DFT results

1. rhombohedral Sr$_{2}$AuO$_{2}$Br (R$\bar{3}$m, rhombohedral): DFT (r2SCAN) lowest optical phonon at the zone centre (negative if imaginary) 53.23 cm⁻¹, mean electronic relative permittivity 3.662, long-wavelength refractive index (mean over directions) 1.914, birefringence (extraordinary less ordinary index) 0.002
2. orthorhombic Al$_{3}$BP$_{3}$N (Pmm2, orthorhombic): AM05 mean electron effective mass 0.61 electron masses
3. cubic NiPt$_{3}$Al$_{8}$ (Pm$\bar{3}$m, cubic): SevenNet-0 (machine-learned potential) shear modulus (Hill average) 21.42 GPa, Young's modulus (Hill average) 60.35 GPa, highest zone-centre vibration of the computed cell 293.1 cm⁻¹, energy of mixing from PtAl2 and NiAl2 in the Fm-3m structure 21.10 meV/atom, Poisson's ratio (Hill average) 0.409, longitudinal speed of sound in a polycrystal 4.456 km/s
4. V6Mo3W (Amm2): PET-OMAD-S (machine-learned potential) formation energy -0.1 eV per atom
5. rhombohedral Sn$_{2}$SeS$_{3}$ (R$\bar{3}$m, rhombohedral), (0001) biaxial strain, ε$_{∥}$ = +2.4%, ε$_{⊥}$ = 0: MACE-MPA-0 (machine-learned potential) energy relative to the unstrained cell 7.662 meV/atom, mean in-plane stress, positive in tension 1.934 GPa
6. Co2Sn2Ge (P-3m1): DFT (PBEsol) density of states within about 0.2 eV of the Fermi level 0.596 states/eV per atom
7. orthorhombic NbMo$_{5}$ (Cmmm, orthorhombic): r2SCAN+SOC density of states within about 0.2 eV of the Fermi level 0.498 states/eV per atom
8. Al6As5Sb (P3m1): DFT (PBEsol) bulk modulus 68 GPa